We ran r2SCAN-D4/SMD//B3LYP-D4 on H3O⁺-assisted acid hydrolysis of the B–N bond of B(NH2)2–NHB(NH2)2 in water, a cluster representation of boron nitride (3 further explicit waters, etchant at 1 mol/L, associative path) (remark: this method missed its lab check; probably overstates the barrier, as another protonated group would leave first) and found that its Gibbs free energy of activation ΔG‡ at 25 °C for the greatest climb from the reactants or any previously reached minimum is 46.6 kJ/mol and its log₁₀(k_TST/s⁻¹) per bond (25 °C, [etchant] = 1 M) is 4.6. We ran r2SCAN-D4/SMD//B3LYP-D4 on Si-O bond rupture in Si(OH)3-OH induced by OH⁻ in aqueous solution (2 further explicit waters, etchant at 1 mol/L, associative path) (remark: this method missed its lab check) and found that its Gibbs free energy of activation ΔG‡ at 25 °C for the greatest climb from the reactants or any previously reached minimum is 48.0 kJ/mol and its log₁₀(k_TST/s⁻¹) per bond (25 °C, [etchant] = 1 M) is 4.4. When the aqueous cleavage of the Si-Ge bond of SiH2-Ge on an edge of a ten-atom cage cut from silicon and capped with H, as on a (100) face, with Si elsewhere (a cluster model of SiGe) by HF (3 further explicit waters, etchant at 1 mol/L, associative path) is calculated with ωB97M-V/C-PCM//B3LYP-D4 (remark: this method missed its lab check; rough, as its top isn't a saddle; ωB97M-V's barriers for Ge and SiGe are far above those from measured etch rates), the Gibbs free energy of activation ΔG‡ at 25 °C for the greatest climb from the reactants or any previously reached minimum is 112.1 kJ/mol and the log₁₀(k_TST/s⁻¹) per bond (25 °C, [etchant] = 1 M) is -6.8. When the reaction of HF with Ti(OH)F2–OTi(OH)3 (model compound for TiO2) that cleaves the Ti–O linkage in aqueous solution (3 further explicit waters, etchant at 1 mol/L, a path on which the metal first binds the new group) is calculated with ωB97M-V/SMD//B3LYP-D4 (remark: this method missed its lab check; rough, as its top isn't a saddle; the metal has fewer neighbors than in many solids, so may react far more easily than its film; the metal may hold too few waters; ωB97M-V's barriers on metals are below measured ones; forms with a further bridge, which can be much lower, were left out), the Gibbs free energy of activation ΔG‡ at 25 °C for the greatest climb from the reactants or any previously reached minimum is 59.4 kJ/mol and the log₁₀(k_TST/s⁻¹) per bond (25 °C, [etchant] = 1 M) is 2.4. We ran r2SCAN-D4/SMD//B3LYP-D4 on the aqueous cleavage of the Si-Ge bond of Si(OH)2-Ge on an edge of a ten-atom cage cut from silicon and capped with H, as on a (100) face, with Si elsewhere (a cluster model of SiGe) by HF (3 further explicit waters, etchant at 1 mol/L, an alternative to the lowest path found, associative path) (remark: this method missed its lab check; ωB97M-V's barriers for Ge and SiGe are far above those from measured etch rates) and found that its Gibbs free energy of activation ΔG‡ at 25 °C for the greatest climb from the reactants or any previously reached minimum is 56.8 kJ/mol. When the aqueous cleavage of the Si-N bond of SiCl(OH)2-NHSiH3 (a cluster model of nitride with leftover Cl) by OH⁻ with N(CH3)4⁺ (3 further explicit waters, etchant at 1 mol/L, its parts already together, an alternative to the lowest path found, associative path) is calculated with PBE0-D3(BJ)/SMD//B3LYP-D4 (remark: this method missed its lab check; ωB97M-V's Si-N barriers are far below those from measured etch rates), the Gibbs free energy of activation ΔG‡ at 25 °C for the greatest climb from the reactants or any previously reached minimum is 70.4 kJ/mol. When the reaction of HF with Si(OH)3–OSi(OH)3 (model compound for SiO2) that cleaves the Si–O linkage in aqueous solution (no further explicit waters, etchant at 1 mol/L, associative path) is calculated with PBE0-D3(BJ)/SMD//B3LYP-D4 (remark: this method missed its lab check), the Gibbs free energy of activation ΔG‡ at 25 °C for the greatest climb from the reactants or any previously reached minimum is 93.9 kJ/mol and the log₁₀(k_TST/s⁻¹) per bond (25 °C, [etchant] = 1 M) is -3.7. When the aqueous cleavage of the Si-H bond of SiH(SiH3)(OH)-H (a cluster model of silicon) by OH⁻ (3 further explicit waters, etchant at 1 mol/L, associative path) is calculated with ωB97M-V/C-PCM//B3LYP-D4 (remark: this method missed its lab check), the Gibbs free energy of activation ΔG‡ at 25 °C for the greatest climb from the reactants or any previously reached minimum is 51.0 kJ/mol and the log₁₀(k_TST/s⁻¹) per bond (25 °C, [etchant] = 1 M) is 3.9. When the aqueous cleavage of the Si-O bond of SiF3-OB(OH)2 (a cluster model of borosilicate glass) by acid hydrolysis with H3O⁺ (3 further explicit waters, etchant at 1 mol/L, associative path) is calculated with r2SCAN-D4/SMD//B3LYP-D4 (remark: this method missed its lab check; probably too high, as the hydronium must stay beside the bond), the Gibbs free energy of activation ΔG‡ at 25 °C for the greatest climb from the reactants or any previously reached minimum is 54.5 kJ/mol and the log₁₀(k_TST/s⁻¹) per bond (25 °C, [etchant] = 1 M) is 3.2. We ran LC-ωPBE-D3(BJ)/SMD//B3LYP-D4 on the reaction of HBr with In(OH)2(H2O)–SbH2 (model compound for InSb) that cleaves the In–Sb linkage in aqueous solution (3 further explicit waters, etchant at 1 mol/L, its parts already together, an alternative to the lowest path found, a path on which the metal first binds the new group) (remark: this method missed its lab check; the metal has fewer neighbors than in many solids, so may react far more easily than its film; the metal may hold too few waters; ωB97M-V's barriers on metals are below measured ones) and found that its Gibbs free energy of activation ΔG‡ at 25 °C for the greatest climb from the reactants or any previously reached minimum is 134.3 kJ/mol. We ran DLPNO-CCSD(T)/CBS//B3LYP-D4 plus ωB97M-V/SMD solvation on wet-chemical oxidation of the Si-Si bond in the silicon model cluster SiH3-SiH3 by aqueous H2O2 (2 further explicit waters, etchant at 1 mol/L, an alternative to the lowest path found, multistep oxidation) (remark: this method missed its lab check; a structure keeps a stray imaginary mode) and found that its Gibbs free energy of activation ΔG‡ at 25 °C for the greatest climb from the reactants or any previously reached minimum is 129.7 kJ/mol. When the Si-O hydrolysis step in acidic wet etching of SiO2 (modeled by the Si(OSiH3)F2-OSiH3 cluster) with aqueous H3O⁺ (2 further explicit waters, etchant at 1 mol/L, an alternative to the lowest path found, associative path) is calculated with DLPNO-CCSD(T)/CBS//B3LYP-D4 plus ωB97M-V/SMD solvation (remark: this method missed its lab check; probably too high, as the hydronium must stay beside the bond), the Gibbs free energy of activation ΔG‡ at 25 °C for the greatest climb from the reactants or any previously reached minimum is 92.5 kJ/mol. We ran ωB97M-V/SMD//B3LYP-D4 on the reaction of HCl with SnF3–OSn(OH)3 (model compound for SnO2) that cleaves the Sn–O linkage in aqueous solution (3 further explicit waters, etchant at 1 mol/L, its parts already together, a path on which the metal first binds the new group) (remark: this method missed its lab check; the metal has fewer neighbors than in many solids, so may react far more easily than its film; the metal may hold too few waters; ωB97M-V's barriers on metals are below measured ones; forms with a further bridge, which can be much lower, were left out) and found that its Gibbs free energy of activation ΔG‡ at 25 °C for the greatest climb from the reactants or any previously reached minimum is 67.1 kJ/mol and its decadic logarithm of the Eyring–Polanyi rate per bond in s⁻¹ at 25 °C with the pre-formed etchant complex at 1 mol dm⁻³ is 1.0. We ran ωB97M-V/SMD//B3LYP-D4 on the Sc-N hydrolysis step in acidic wet etching of ScN (modeled by the ScF2(H2O)-NHSc(OH)2(H2O) cluster) with aqueous H3O⁺ (3 further explicit waters, etchant at 1 mol/L, hydrolysis) (remark: this method missed its lab check; the metal has fewer neighbors than in many solids, so may react far more easily than its film; the metal may hold too few waters; ωB97M-V's barriers on metals are below measured ones; forms with a further bridge, which can be much lower, were left out) and found that its Gibbs free energy of activation ΔG‡ at 25 °C for the greatest climb from the reactants or any previously reached minimum is 60.5 kJ/mol and its log₁₀(k_TST/s⁻¹) per bond (25 °C, [etchant] = 1 M) is 2.2. When H3PO4-aided hydrolysis (aq) of Si-O in SiF2-O, ring SiF2O(SiH2O), strained SiO2 cluster model (3 further explicit waters, etchant at 1 mol/L, associative path) is calculated with PBE0-D3(BJ)/SMD//B3LYP-D4 (remark: this method missed its lab check; rough, as its top isn't a saddle), the Gibbs free energy of activation ΔG‡ at 25 °C for the greatest climb from the reactants or any previously reached minimum is 26.0 kJ/mol and the log₁₀(k_TST/s⁻¹) per bond (25 °C, [etchant] = 1 M) is 8.2. We ran r2SCAN-D4/SMD//B3LYP-D4 on aqueous Si–H bond cleavage in Si(OH)3-H by H2O with the assistance of NH3 (3 further explicit waters, etchant at 1 mol/L, associative path) (remark: this method missed its lab check) and found that its Gibbs free energy of activation ΔG‡ at 25 °C for the greatest climb from the reactants or any previously reached minimum is 63.0 kJ/mol and its log₁₀(k_TST/s⁻¹) per bond (25 °C, [etchant] = 1 M) is 1.8.